How well do first-principles methods describe FeB-type HfB (Pnma)?

Density
- calculated, PBEsol: 12.39 g/cm³
- calculated, r2SCAN+rVV10: 12.25 g/cm³
- calculated, r2SCAN: 12.17 g/cm³
- calculated, PBE: 12.07 g/cm³
- calculated, LDA: 12.7 g/cm³
- lab: 12.19 g/cm³ (orthorhombic)